Simulation summary

With r2SCAN with HSE06 band edges, we obtain for a sulfur dopant on an oxygen site (S_O) in CaSe2O5 (space group Pbca) (growth environment most conducive to this defect, lattice site 8c (0.24, 0.13, 0.77)) (remark: further charges may be stable) a formation energy with Fermi level at valence band top (charge +2) of 2.31 eV, a formation energy with Fermi level at valence band top (charge +1) of 3.21 eV and a formation energy with Fermi level at valence band top (charge 0) of 4.16 eV.
With r2SCAN with HSE06 band edges, we obtain for a calcium monovacancy (V_Ca) in rhombohedral Ca3SiO5 (9b lattice site, (x, y, z) = (0.17, 0.83, 0.78), growth limit where this defect forms most easily) (remark: The perfect crystal gains by a distortion that a defect or a carrier set off in another calculation, so it is probably unstable at 0 K, and these numbers are for the undistorted form) a formation energy with Fermi level at valence band top (charge +2) of 3.08 eV, a formation energy with Fermi level at valence band top (charge +1) of 2.66 eV, a formation energy with Fermi level at valence band top (charge -1) of 3.43 eV and a formation energy with Fermi level at valence band top (charge -2) of 4.89 eV.
With r2SCAN with HSE06 band edges, we obtain for an antimony dopant on a silicon site (Sb_Si) in Fe3Al2Si3 (space group P-1) (2i site at (0.46, 0.59, 0.65), under the growth conditions most favorable for the defect) a formation energy with Fermi level at valence band top (charge +1) of 1.51 eV and a formation energy with Fermi level at valence band top (charge 0) of 1.93 eV.
With r2SCAN with HSE06 band edges, we obtain for a praseodymium dopant on a bismuth site (Pr_Bi) in Bi3In5S12 (space group C2/m) (4i site at (0.32, 0, 0.77), under the growth conditions most favorable for the defect) a formation energy with Fermi level at valence band top (charge +2) of -1.21 eV, a formation energy with Fermi level at valence band top (charge +1) of -0.14 eV and a formation energy with Fermi level at valence band top (charge 0) of 0.01 eV.
With r2SCAN with HSE06 band edges, we obtain for a gallium monovacancy (V_Ga) in alpha′-Ga2S3 (space group Cc) (4a (0.16, 0.4, 0.49), allowed μi giving the lowest defect ΔHf) (remark: further charges may be stable) a formation energy with Fermi level at valence band top (charge +3) of 1.54 eV, a formation energy with Fermi level at valence band top (charge +2) of 1.30 eV, a formation energy with Fermi level at valence band top (charge +1) of 1.59 eV, a formation energy with Fermi level at valence band top (charge 0) of 2.32 eV, a formation energy with Fermi level at valence band top (charge -1) of 2.99 eV and a formation energy with Fermi level at valence band top (charge -2) of 4.66 eV.
Calculations on tellurium on the cadmium site (Te_Cd) in Cd3BeTe4 (space group I-42m) (2a (0, 0, 0), allowed μi giving the lowest defect ΔHf) with r2SCAN+rVV10 with HSE06 band edges yield a formation energy with Fermi level at valence band top (charge +2) of 0.81 eV, a formation energy with Fermi level at valence band top (charge +1) of 0.82 eV, a formation energy with Fermi level at valence band top (charge 0) of 1.24 eV, a formation energy with Fermi level at valence band top (charge -1) of 2.59 eV and a formation energy with Fermi level at valence band top (charge -2) of 3.97 eV.
With r2SCAN with HSE06 band edges, we obtain for an indium monovacancy (V_In) in ScIn(BO3)2 (space group R-3) (under the most favorable growth conditions for the defect) (remark: further charges may be stable) a formation energy with Fermi level at valence band top (charge +1) of 6.76 eV, a formation energy with Fermi level at valence band top (charge 0) of 7.85 eV, a formation energy with Fermi level at valence band top (charge -1) of 9.41 eV, a formation energy with Fermi level at valence band top (charge -2) of 9.63 eV and a formation energy with Fermi level at valence band top (charge -3) of 11.86 eV.
With r2SCAN with HSE06 band edges, we obtain for calcium on the yttrium site (Ca_Y) in CaY2S4 (space group Pnma) (growth environment most conducive to this defect, lattice site 4c (0.39, 0.25, 0.92)) (remark: further charges may be stable) a formation energy with Fermi level at valence band top (charge +1) of 1.81 eV, a formation energy with Fermi level at valence band top (charge 0) of 1.34 eV and a formation energy with Fermi level at valence band top (charge -1) of 1.65 eV.